First-principles data

compound; space group; case; theory; remark; result
Hf8B5C3; I4/mmm; -; MACE-MPA-0 (machine-learned potential); -; B0 194 GPa
orthorhombic Cd₅S₃Te₂(100) surface; Imm2; 8.6 Å film; HISS; doubtful: it includes the strain energy of another functional's geometry; surface formation energy 0.31 J m⁻²
hexagonal LiBaP(112̄0) surface; P6₃/mmc; 6.7 Å film; vdW-DF3-opt2; -; theoretical band-gap energy 0.19 eV
TiCu3O4; Cm; Zn substituting for Cu (3-fold site), 1 in 9; r2SCAN+rVV10; doubtful: the average over energy may be far from the value at the Fermi level itself, and can even change the other way; electronic DOS in a window of about ±0.4 eV centered on the Fermi energy 0.328 states/eV per atom
α-ThSi2-type CaSi₂; -; Ca-site Sr (Sr_Ca), 1 in 18; LDA; -; electronic DOS in a window of about ±0.4 eV centered on the Fermi energy 0.289 states/eV per atom
rhombohedral Pd₅Sn(101̄0) surface; R32; 6.9 Å film; HSE12s; -; theoretical band-gap energy 0.00 eV
hexagonal LaPt₂Al₃; P6/mmm; neutral Pt vacancy defect (Vac_Pt), 36-atom cell; r2SCAN; -; "average outward displacement of the defect's nearest neighbors 0.010 Å; maximum host-atom displacement 0.078 Å"
Sc3Ru2Ga; P4/mmm; -; r2SCAN; -; "elastic constant C33 180.9 GPa; elastic constant C44 58.95 GPa; Poisson's ratio νH in the Hill approximation 0.288; longitudinal acoustic velocity (polycrystalline average) 5.600 km/s; polycrystalline transverse sound velocity 3.057 km/s; θD from elastic constants 393.9 K"
monoclinic Cd₄SSe₃(010) surface; C2/m; 9.8 Å film; PET-OMat-S (machine-learned potential); -; surface formation energy 0.49 J m⁻²
hexagonal Sc₂Ru₁₂P₇; P6̄; P-site S (S_P) (7-fold site), 1 in 14; PBEsol; -; substitution energy E_sub 0.83 eV
rhombohedral Y₈BiTe₄Se₃; R3̄m; neutral Te-on-Se antisite defect (Te_Se), 32-atom cell; r2SCAN; -; electronic DOS in a window of about ±0.4 eV centered on the Fermi energy 0.444 states/eV per atom
monoclinic CdSbO₂F; P2₁/m; 2D sheet, 1 layer; rVV10; -; ionization potential 6.36 eV